{"compound": "bare Ru(0001) versus methylated amorphous SiO2 (a model of SiOCH), with 2.8 Si-CH3 and 1.4 OH per nm²", "system": "initial uptake of tricarbonyl(trimethylenemethane)ruthenium after the inhibitor aniline (100 Pa; a full layer wherever it stays), precursor at 10 Pa", "method": "transition-state theory on r2SCAN+rVV10 (no better than guessing on published processes)", "remark": "this method missed its lab check on sticking probabilities; first steps on ideal surfaces, not a film's selectivity; one patch of a glass that a learned potential made; the slab may have a lower form; this approach missed its lab check on selectivity; uptake on Ru(0001) may be too high; uptake on SiOCH is rough", "decadic logarithm of the uptake rate ratio r(Ru(0001))/r(SiOCH) at 150 °C": 11.0}